With LDA, we obtain for a freestanding sheet of GeSb2SeTe3 (remark: doubtful) an electron affinity of 4.31 eV.

With r²SCAN+D3(BJ)-ATM, we obtain for a freestanding sheet of Ga2TeSe (R3m, rhombohedral) (thickness 1 layer) (remark: doubtful) an electron affinity of 3.61 eV.

With PBE, we obtain for the (11-20) surface of BiSb (R3m) (6.7 Å film) an electron affinity of 4.31 eV.

Calculations on a freestanding sheet of tin monoxide (Pmn21, orthorhombic) (thickness of 3 layers) with r²SCAN+rVV10 yield an electron affinity of 3.24 eV. Experimentally, SnO (P4/nmm) has an electron affinity of 3.8 eV (printed film about 4 nm thick, UPS).